| Crystal | Space group | System | Functional | Remark | Result | lab value |
|---|---|---|---|---|---|---|
| AlGaTlSb₃ | No. 156 | - | r2SCAN+D3(BJ) | doubtful | density of states N(E) averaged over approximately E_F ± 0.2 eV 0.018 states/eV per atom | - |
| NiPdCoFe | No. 47 | +1.5% [010] uniaxial strain | BLYP | - | density of states N(E) averaged over approximately E_F ± 0.2 eV 0.725 states/eV per atom; spin polarization ratio near the Fermi energy -63.57 %; maximum site-projected spin moment 2.904 μB | - |
| AlNb₂C MAX phase | - | - | DFT-r2SCAN | - | density of states N(E) averaged over approximately E_F ± 0.2 eV 0.367 states/eV per atom | - |
| CdSnP2 | P3m1 | +1.5% uniaxial strain along [11-20] | DFT-PBE | - | density of states N(E) averaged over approximately E_F ± 0.2 eV 0.136 states/eV per atom; E_strained − E_unstrained 1.102 meV/atom; σ (uniaxial, tension positive) 0.809 GPa | - |
| Ge₅C₃ | No. 156 | - | DFT-PBEsol | - | density of states N(E) averaged over approximately E_F ± 0.2 eV 0.298 states/eV per atom | - |
| CuCo₅ | No. 164 | - | DFT-PBE | - | density of states N(E) averaged over approximately E_F ± 0.2 eV 1.060 states/eV per atom; spin polarization ratio near the Fermi energy -70.10 %; maximum site-projected spin moment 1.655 μB | - |
| CuFeSe2 | P3m1 | -0.75% biaxial strain in the (0001) plane | DFT (LDA) | - | density of states N(E) averaged over approximately E_F ± 0.2 eV 1.140 states/eV per atom; avg. Fermi velocity v_F 1.969 10⁵ m/s; spin polarization ratio near the Fermi energy -38.30 %; maximum site-projected spin moment 2.950 μB | - |
| NbTaTiSi₃ | No. 107 | - | DFT-PBE | - | density of states N(E) averaged over approximately E_F ± 0.2 eV 0.643 states/eV per atom | - |
| WTa₃C₄ | No. 12 | -1.5% (001) biaxial strain | DFT-PBE | - | density of states N(E) averaged over approximately E_F ± 0.2 eV 0.302 states/eV per atom; E_strained − E_unstrained 12.05 meV/atom; direction-averaged in-plane stress σ_ip (positive for tension) -11.37 GPa | - |
| PdIrSi₄ | No. 166 | 2 GPa | r2SCAN+rVV10 | - | density of states N(E) averaged over approximately E_F ± 0.2 eV 0.183 states/eV per atom | - |
| B1 VC | - | - | DFT-PBE | - | density of states N(E) averaged over approximately E_F ± 0.2 eV 0.571 states/eV per atom; avg. Fermi velocity v_F 4.613 10⁵ m/s; G_H 215.0 GPa; aggregate Young's modulus Y (VRH) 522.7 GPa; stiffness matrix element C11 645.4 GPa; stiffness matrix element C12 136.9 GPa | shear modulus 163 GPa (polycrystal, 298 K), Young's modulus 430 GPa (cubic) |
| Sr2CoWS6 | Fm-3m | at 8 GPa | DFT (LDA) | doubtful | density of states N(E) averaged over approximately E_F ± 0.2 eV 0.535 states/eV per atom; spin polarization ratio near the Fermi energy -6.22 % | - |